Calculated properties

## tetragonal YSrSe2F(101) [P4/nmm, No. 129], 7.8 Å thin film
EV93 results
electron affinity χ: 2.21 eV

## orthorhombic CdCaBaSb2(100) [Cmc2_1, No. 36], 9.4 Å thin film
r²SCAN+D3(BJ)-ATM results
electron affinity χ: 2.80 eV

## tetragonal Zn2MgSSe2(100) [I-4m2, No. 119], 7.9 Å thin film
HSE03 results
electron affinity χ: 3.42 eV

## tysonite-type bismuth trifluoride(0001), 10.7 Å thin film
DFT (PBEsol) results
electron affinity χ: 3.57 eV

## CuMoO4-III [P-1], (010) surface, 9.7 Å film
DFT (r2SCAN) results
remark: not the ground state
electron affinity χ: 6.21 eV

## Zr3Hf2S7Se3, titanium incorporated on the hafnium sublattice (next to 2 S and 4 Se) in a sheet, 1/4 substitution
TASK results
electron affinity χ: 5.06 eV

## orthorhombic As5P [Aem2, No. 39], free-standing 2D crystal, 1-layer-thick film
DFT-LDA results
remark: doubtful
electron affinity χ: 3.75 eV

## MgZnS2 [Pnma], (001) surface, 6.9 Å film
DFT (r2SCAN) results
electron affinity χ: 3.03 eV

## cubic LaOH(110) [F-43m, No. 216], 9.9 Å thin film
r²SCAN+rVV10 results
electron affinity χ: 0.95 eV

## orthorhombic In3PAs2(100) [Imm2, No. 44], 4.3 Å thin film
DFT-LDA results
electron affinity χ: 3.72 eV

## monoclinic B3PAsSb(010) [Cm, No. 8], 8.5 Å thin film
DFT-LDA results
electron affinity χ: 5.05 eV

## tetragonal ZnCd2SeTe2(100) [I-4m2, No. 119], 8.8 Å thin film
hybrid DFT (HSE06) results
electron affinity χ: 3.68 eV